Calculated properties

## Y2ScNi2Bi5 [No. 11]
r2SCAN+rVV10 results
enthalpy of formation: -0.61 eV atom⁻¹